formula  system  functional  remark  carbon–hydrogen bond length [Å]  min. C-C bond distance [Å]  C-C bond length (max) [Å]  carbon–hafnium bond length [Å]  Δz above the uppermost heavy atom of the adsorbate-free surface [Å]
amorphous SiO₂ with a surface OH density of 4.1 nm⁻²  C atom (in a molecule with no bond to the surface; bonded to H, 2 C and Hf; one of 10 alike) of intact adsorbed HfCp2Cl2, coverage 0.69 per nm²  r2SCAN+rVV10  one small patch, and a learned potential made the glass; the surface is metastable, as it has a lower form  1.08  1.41  1.42  2.49  0.8